| compound | space group | case | functional | remark | result |
|---|---|---|---|---|---|
| a bilayer of GaSe-type Ga2SSe (S-Ga-Ga-Se from the bottom) on ZrS2 sliding from AbC AccA to AbC BaaB stacking | - | sites lettered from the bottom, anions in capitals, strained to a common lattice | LDA | not checked against measurements | lattice constant 3.614 Å; change in the electrostatic potential step (vacuum above minus below) -86.7 mV; switchable 2D polarization (half the magnitude of the change in the vertical dipole per area) 0.384 pC/m; sliding barrier (out of AbC AccA stacking) 23.70 meV per unit cell; sliding barrier per area (out of AbC AccA stacking) 2.095 meV/Å²; sliding barrier (out of AbC BaaB stacking) 4.83 meV per unit cell |
| diamond-cubic Ge | Fd-3m | C on Ge's site next to Ga on Ge's site, at the measured lattice, charge -1, C3v symmetry | r²SCAN | - | mean distance from C to 3 Ge neighbours (for the defect's C, 64-site cell, one k-point) 2.088 Å; net spin moment 0 μB |
| H/Co(0001) with 1.6 H atoms nm⁻² adsorbed on the originally clean surface | - | reaction H(g) → H(surface), A = 0.63 nm² per surface cell | RPBE//r2SCAN+rVV10 | r2SCAN+rVV10 missed its lab check; its electronic state is in doubt | mean reaction energy (from zero up to this coverage) -2.68 eV |
| Si dangling bond (backed by three N) with the Si replaced by Sb, near the interface of Si₃N₄ on the polar faces of GaN | - | Si₃N₄/GaN interface #2 (N-polar, (0001̄)), 5.1 Å on the amorphous Si₃N₄ side | TASK | one site in one model; shallow levels aren't counted; the carrier is trapped on other atoms nearby | stable charge with the Fermi level at the VBM of GaN 2 e; stable charge with the Fermi level at the CBM of GaN -2 e |
| ordered In₀.₅Al₀.₅P | P4̄m2 | H(P) | r²SCAN | - | distance from the H atom to its nearest neighbour, Al (charge +2) 1.69 Å; displacement of the H atom from the lattice site (charge +2) 0.77 Å; distance from the H atom to its nearest neighbour, Al (charge 0) 1.89 Å; displacement of the H atom from the lattice site (charge 0) 1.29 Å; distance from the H atom to its nearest neighbour, Al (charge -1) 1.80 Å; displacement of the H atom from the lattice site (charge -1) 1.22 Å |
| H adatom on Si-terminated tetragonal WSi₂(112) at an H precoverage of 9.6 nm⁻² | - | lateral cell area: 1.24 nm² | optB88-vdW//rev-vdW-DF2 | the same calculation in rev-vdW-DF2 missed its lab check on clean surfaces; the layer rearranges into a higher form than its reference, and a lower one may exist | formation energy (against H2(g)) 0.02 eV; change in adsorption energy from the clean surface (positive if weaker) 0.60 eV |
| corundum (Al₂O₃) | - | Pt(Al), N↑ − N↓ equivalent to 1 μB at q = 0 and 2 μB at q = -1 | HISS | such values missed their lab check | emission width at 0 K (electron capture at charge 0) 0.81 eV; emission width at 0 K (hole capture at charge -1) 0.70 eV |
| the aqueous cleavage of the Si-O bond of Si(NH2)(OH)2-OSiH3 (a cluster model of silicon oxynitride) by HF2⁻ with NH4⁺ | - | 3 further explicit waters, etchant at 1 mol/L, its parts already together, an alternative to the lowest path found, associative path | ωB97M-V/SMD//B3LYP-D4 | this method missed its lab check; the vibrations don't confirm a saddle | Gibbs energy barrier at 25 °C (largest rise from the reactants or any minimum reached first) 72.4 kJ/mol |
| a-SiO₂ (1.4 free OH nm⁻²) | - | etch step (*O)2Si(OH)2 + H2O(g) + H2O(g) → (*O)Si(OH)3 + *OH + H2O(g) (H2O breaking the Si-O back bond, with a second H2O as the proton's relay; once the site has reacted with 1 H2O), initial d(Si-O) = 1.61, 1.63, 1.63, 1.64 Å at the reacting Si, 1.61 Å bond broken, cell area 1.45 nm² | transition-state theory on RPBE//r2SCAN+rVV10 | r2SCAN+rVV10 missed its lab check on barriers; a higher saddle may lie on the way; one patch of a glass that a learned potential made; one site of one small amorphous model; the barrier may be largely the molecule's release from another site; the saddle may be that of another motion; the surface is metastable, as it has a lower form | log10 of the rate constant of crossing the barrier in s⁻¹ (from the adsorbed state, 25 °C) -31.4; log10 of the rate constant of crossing the barrier in s⁻¹ (from the adsorbed state, 250 °C) -12.2; log10 of the rate constant of crossing the barrier in s⁻¹ (from the adsorbed state, 600 °C) -1.9 |
| an O vacancy with added F near the interface of Al-doped HfO2/SiO2 on Si(001) | - | 0.5 Å into the amorphous SiO2 from interface 2, the first interface of SiO2 with HfO2 | r²SCAN | one site in one model; one charge is only metastable; includes a wider rearrangement of the stack; the same calculation in HSE06 missed its lab check | transition level above valence band of Si (+1/0) 1.90 eV |
| zinc-blende GaP | F-43m | Rh on Ga's site, net spin 3 μB at charge -1 and 2 μB at charge -2 | DD-r2SCAN | from an extrapolated curve; such barriers missed their lab check, and real ones can be far lower | classical capture barrier from the configuration-coordinate curves (electron capture at charge -1) 0.15 eV |
| boundary diffusion of C in hcp Ru along the (202̄1)[12̄10] symmetric tilt boundary | - | - | r²SCAN | this method missed its lab check | activation energy including any defect formation (along [1-210]) 0.89 eV; activation energy including any defect formation (along [10-1-4]) 2.56 eV; activation energy in the easiest direction minus the bulk's -0.56 eV; activation energy in the easiest direction minus the bulk's, plus the segregation energy -1.82 eV |
| the gas-phase dissociative electron attachment e⁻ + MgPhCl → MgCl⁻ + Ph | - | - | PBE0-D3(BJ)//ωB97X-D3(BJ) | not checked against measurements | thermochemical threshold energy at 0 K 1.40 eV |
| the product complex of the gas-phase ligand exchange Ti(N(CH3)2)3Cp + AlCl3 → Ti(N(CH3)2)3Cl + AlCpCl2 | - | singlet | ωB97X-D3(BJ) | - | entropy at 298 K and 1 bar relative to the separated reactants -175.7 J/(mol K); Ti-Cl distance (additional bond between the two reactants) 2.71 Å; Ti-Cl Mayer bond order (additional bond between the two reactants) 0.40; total Hirshfeld charge on the first reactant's atoms 0.08 e |
| aqueous oxidation of the Ge-Ge bond of Ge(OGeH3)2(GeH3)-GeH3 (a cluster model of germanium under its native oxide) by peracetic acid | - | microsolvated by 3 additional H2O, c(etchant) = 1 mol/L, oxidation in multiple steps | ωB97M-V/SMD//B3LYP-D4 | this method missed its lab check; probably too high, as this functional overestimates saddles with a long O-O bond | Gibbs energy of the second transition state relative to the separated reactants (2 Ge-O bonds form, Ge-Ge breaks and O-O breaks, 25 °C) 97.4 kJ/mol |
| decomposition of surface-bound HCO to surface-bound CH and oxygen adatom on Rh(100) | - | - | harmonic transition-state theory on optB88-vdW//rev-vdW-DF2 | the same calculation in rev-vdW-DF2 missed its lab check on barriers | log10 of the forward rate constant in s⁻¹ (200 °C) 2.5; log10 of the forward rate constant in s⁻¹ (300 °C) 4.3; log10 of the forward rate constant in s⁻¹ (400 °C) 5.6; log10 of the backward rate constant in s⁻¹ (300 °C, per site at unit coverages) 1.9 |
| amorphous Si₃N₄ surface with F and NH densities of 4.3 and 4.3 nm⁻², respectively | - | reacted O2 (split into O (on N) and O (on Si)), surface coverage 0.86 nm⁻² | r2SCAN on r2SCAN+rVV10 geometries | one small patch, and a learned potential made the glass; the surface is metastable, as it has a lower form; other products may be lower | shift of the vacuum level by the adsorbate (relative to the adsorbate-free surface) 0.34 eV |
| phosphorus interstitial in the subsurface region of Pt(111) | - | P areal density 2.1 nm⁻², energetically preferred site in the top 2.15 Å of the solid | BEEF-vdW on rescaled rev-vdW-DF2 geometries | the same calculation in rev-vdW-DF2 missed its lab check on pure metals | absorption energy (P taken from gaseous PH3 minus 3/2 H2, negative if exothermic) -1.44 eV; energy relative to P on the surface 0.77 eV |
| alpha-GaN | - | Va(N)–Mn(Ga) complex, charge +2, spin 3/2, about Cs symmetry, nucleus: Mn with 3 N at 1.90 to 1.91 Å, part of the defect and with the most spin | HSE | not checked against measurements; may be spin-contaminated | quadrupole coupling eQVzz/h of ⁵⁵Mn -84.2 MHz; field-gradient asymmetry η 0.76 |
| aqueous conversion of [Bi(C2H8N2)2(H2O)4]³⁺ (distorted dodecahedral, singlet, ligand bound by 4 amine N) to [Bi(C2H8N2)2(H2O)3]³⁺ (pentagonal bipyramidal, singlet, ligand bound by 4 amine N) | - | balanced by liquid water; ligand, in any protonation state: ethylenediamine | r2SCAN-D4/SMD//B3LYP-D4 with no outer waters | not checked against measurements | standard Gibbs energy change at 25 °C -7.0 kJ/mol |
| first-formed intermediate in the aqueous reaction of HF₂⁻ with the GaN model cluster GaF₂(H₂O)-NHGa(OH)₂(H₂O) that breaks the gallium–nitrogen bond | - | 3 further explicit waters, etchant at 1 mol/L, a path on which the metal first binds the new group; at this point: with the bond whole and a new group other than water on the metal | ωB97M-V/SMD//B3LYP-D4 | - | Ga-N Wiberg bond order (bond to the leaving group) 0.44; intrinsic atomic orbital charge on the central Ga 1.34 e; intrinsic atomic orbital charge on the leaving N -0.95 e |
| amorphous gallium zinc oxide (2:1 Ga:Zn) with one O replaced by F | - | at an O site with original bond lengths of 1.81 and 1.88 Å (Ga–O) and 1.99 Å (Zn–O) | r²SCAN | a learned potential made the glass; not checked against measurements; one site in one model; includes a lasting rearrangement of the glass | Fermi level, counted upwards from the conduction band minimum, at which the ion takes two electrons and parts into a neutral O vacancy and a distant ion (charge +1) 0.22 eV |
| Al₃Nb | I4/mmm | vacancy-mediated migration of Ge, substitutional on the Al site, paired with an Al vacancy, chemical potentials limited by the elemental phases or spontaneous vacancy formation, competing compounds neglected | PBEsol on r2SCAN geometries | the same calculation in r2SCAN missed its lab check; diffusion in real samples may be far faster | activation energy of diffusion with equilibrium vacancies (Nb-rich) 2.41 eV; activation energy of diffusion with equilibrium vacancies (Al-rich) 2.98 eV |
| first saddle point for oxidation of the Ge-S bond of GeH₂(OH)-SGeH₃, a cluster model of GeS₂, by H₂O₂ in water | - | 3 further explicit waters, etchant at 1 mol/L, multistep oxidation; at this point: S-O forms and O-O breaks | ωB97M-V/SMD//B3LYP-D4 | probably too high, as this functional overestimates saddles with a long O-O bond | Ge-S Wiberg bond order (bond to the leaving group) 0.83; intrinsic atomic orbital charge on the central Ge 0.93 e; intrinsic atomic orbital charge on the leaving S -0.24 e |